Simulation summary

4H-carborundum, nitrogen–vacancy complex (N_C–V_C), hexagonal and quasi-cubic C sites, net spin 0 μB at charge +3 and 1 μB at charge +2, metastable configuration at charge +2 | r2SCAN + one-dimensional multiphonon theory with HSE06 coupling (remark: the pair isn't bound at some charges; from an extrapolated curve; other routes probably dominate; such values missed their lab check badly, and real capture can be far faster) | direct multiphonon electron capture cross-section at 300 K, charge state +3: 3.8e-21 cm²
wurtzite GaN (P63mc), Mn on Ga's site next to Sn on Ga's site, net spin 3 μB at charge +2 and 4 μB at charge +1 | r2SCAN + one-dimensional multiphonon theory with HSE06 coupling (remark: the pair isn't bound at some charges; from an extrapolated curve; other routes probably dominate; such values missed their lab check badly, and real capture can be far faster) | direct multiphonon electron capture cross-section at 300 K, charge state +2: 2.1e-22 cm²